| crystal | symmetry | method | electron effective mass [mₑ] |
|---|---|---|---|
| cubic ordered LiBr0.75Cl0.25 | Pm-3m | GGA-PBE | 0.38 |